PBEsol run on Nb5Fe4Pd (C2/m) finished: mass density = 9.24 g/cm3, decomposition energy (negative if stable) = 59 meV/atom, DOS(EF) = 1.11 per eV per atom
r²SCAN+rVV10 run on Bi4O5S (C2/m) finished: mass density = 8.98 g/cm3, decomposition energy (negative if stable) = 37 meV/atom, E_coh per atom = 3.94 eV per atom